DFT results

According to PBEsol, the band of the rock of CH2 bonded to two C (mixed with the rock of CH3 bonded to C; the higher in wavenumber of 2 such; one mode per cell) at the reacting site after the step Ru(EtCp)2 → C14H17Ru* + H* (Ru(EtCp)2 dissociates at a C-H bond of an ethyl's CH3) on bare (111)-oriented Ir (1.0 nm² cell) (remark: not checked against measurements; the product may have lower forms) has a surface-normal component of the infrared intensity per cell of 0.0 km/mol.
At the PBEsol level, the band of the skeletal bend at S bonded to C and three O (the lower in wavenumber of 2 such; 2 modes per cell) at the reacting site after the step OH* + MeSO3H → O3SMe* + H2O on hydroxylated monoclinic HfO2(-111), with 2.3 terminal OH and 2.3 bridging OH per nm² (1.3 nm² cell) (remark: not checked against measurements; the product may have lower forms; rough, from few k-points) shows an IR band intensity per simulation cell (sum over both field directions parallel to the surface) of 33 km/mol.